First-principles data

Q: What does r2SCAN-D4//ωB97X-D3(BJ) give for the gas-phase dissociative electron attachment e⁻ + GeMe(NH2)2 → GeMe(NH2)⁻ + NH2 (remark: not checked against measurements)?
A: The thermochemical onset at 0 K is 1.82 eV.

Q: What does LAK on r2SCAN geometries give for an O atom (bonded to 1 In, 1 Ga and 1 Zn; to 2 In, 1 Ga and 1 Zn without the defect; 2.37 Å from the defect) at interstitial H (charge -1; as a hydroxyl; nearest metals In at 2.5 Å, Zn at 2.5 Å, In at 2.8 Å, Ga at 2.9 Å and In at 3.0 Å) in underdense amorphous InGaZnO4 of density 4.75 g/cm³ (remark: such values missed their lab check; a learned potential made the glass; metals trap two of the electrons, and in HSE06 such forms are almost never as stable as charge +1)?
A: The electric quadrupole coupling constant C_Q of the O-17 nucleus is 4.86 MHz.

Q: What does RPBE//rev-vdW-DF2 give for the reaction SiClOC(CH3)(CHC(CH3)(O))* → acac* + SiCl* on Ni/Si-terminated NiSi(111) (acac: acetylacetonate) (remark: the barrier may be too low, as DFT didn't follow the whole path)?
A: The reaction barrier measured from the adsorbed reactant is 0.40 eV.

Task: estimate the HSE06 result for C_i in alpha-Al2O3 (charge +3, spin 1/2, about C1 symmetry, nucleus: O with 1 C at 1.38 Å and 3 Al at 1.98 to 2.17 Å, 1.38 Å from the atom with the most spin) (remark: a lower, rearranged state exists).
Answer: isotropic hyperfine parameter a for ¹⁷O -21.1 MHz, anisotropic ¹⁷O hyperfine coupling constant b (A∥ = a + 2b) -12.4 MHz, ¹⁷O nuclear quadrupole coupling e²Qq/h -7.86 MHz, asymmetry of the EFG tensor 0.21, Voronoi atomic spin population ρ 0.061 electrons and s-projected spin magnetization within the atom's PAW sphere 0.002 electrons

Q: What does transition-state theory on rev-vdW-DF2//r2SCAN+rVV10 give for the reaction HfCp(OMe)3 → Hf(C5H5)(OMe)2* + OMe* (opening one of the surface's Si-Si bonds; HfCp(OMe)3 = (cyclopentadienyl)trimethoxohafnium) on H-terminated Si(100)-(2×1), one H per surface dimer atom (supercell area 1.18 nm², p_gas = 10 Pa) (remark: this method missed its lab check on sticking probabilities; a lower path may exist; with estimated vibrations)?
A: The decadic logarithm of the rate coefficient in s⁻¹ for reaction out of the adsorbed state at 250 °C is -8.7.

Task: estimate the r2SCAN+rVV10 result for tricarbonyl(2,3-dimethylbutadiene)ruthenium adsorbed on a full inhibitor layer of aniline (bound by aniline → C6H6N* + ½ H2; 5.4 per nm²), less one molecule per cell, on pristine Cu(111) (supercell area of 1.48 nm²).
Answer: minimum interatomic distance between C of the adsorbed molecule and H of the inhibitor layer 2.65 Å, vertical distance of the precursor's Ru above the undisturbed layer's highest heavy atom 3.6 Å and net charge of the adsorbed molecule by Bader charge analysis -0.02 e

Q: What does scalar-relativistic MP2 give for an isolated pair of neutral H and Ar atoms (lowest electronic state found, head-on collision, by centre-of-mass energy) (remark: not checked against measurements)?
A: The internuclear separation at closest approach for E = 1 eV is 1.707 Å, the internuclear separation at closest approach for E = 3 eV is 1.294 Å, the internuclear separation at closest approach for E = 10 eV is 0.893 Å, the internuclear separation at closest approach for E = 30 eV is 0.654 Å, the internuclear separation at closest approach for E = 100 eV is 0.4356 Å and the internuclear separation at closest approach for E = 300 eV is 0.2562 Å.

Q: What does TASK on r2SCAN geometries give for InP (F-43m) with Be replacing 3.12% of the In atoms (6.1×10²⁰ cm⁻³) (periodic impurity array (q = 0), undoped r2SCAN+rVV10 latt. params., w/o SOC) (remark: not checked against measurements)?
A: The free holes per dopant is 1.

Task: estimate the ωB97M(2)//PBE0-D3(BJ) result for the gas-phase reaction Zn(vinyl)Cl → ZnHCl + C2H2 (remark: not checked against measurements).
Answer: reaction enthalpy at 298 K 158.4 kJ/mol

Task: estimate the r2SCAN result for a Zn atom (bonded to 4 O; 2.59 Å from the defect) at interstitial H (charge +1; as a hydroxyl; nearest metals In at 2.6 Å, Zn at 2.6 Å, In at 2.7 Å, In at 3.1 Å and In at 3.2 Å) in amorphous In-Zn-O with In:Zn = 2:1 (remark: such values missed their lab check; a learned potential made the glass; includes a lasting rearrangement of the glass).
Answer: ⁶⁷Zn NQCC (C_Q) -20.3 MHz and asymmetry η_Q of the quadrupole coupling tensor 0.82

Q: What does PBE0-D3(BJ)/SMD//B3LYP-D4 with no outer waters give for the aqueous conversion of [Cu(C4H5NO4)(H2O)]⁻ (T-shaped, singlet, ligand bound by 1 amine N and 1 carboxyl O) to [Cu(C4H6NO4)(OH)]⁻ (linear, singlet, ligand bound by 1 amine N, protonated at carboxyl O) (balanced by liquid water; ligand, in any protonation state: L-aspartate) (remark: not checked against measurements)?
A: The standard Gibbs energy change at 25 °C is 0.1 kJ/mol.

Task: estimate the r2SCAN on HSE06 geometries result for the Vac_O-C_O complex in baddeleyite (O2Zr) (charge +1, spin 1/2, on the O site with 4 Zr at a mean 2.21 Å and the O site with 3 Zr at a mean 2.09 Å, about C1 symmetry, nucleus: Zr with 5 O at 2.05 to 2.18 Å and 1 C at 2.18 Å, 2.18 Å from the atom with the most spin) (remark: this charge is never the stable one; the isotropic part is numerically unsure by about 3 MHz; the isotropic part lacks core polarization; in a test radical the isotropic part was over 25% off the all-electron value).
Answer: isotropic component of the ⁹¹Zr hyperfine tensor -11.7 MHz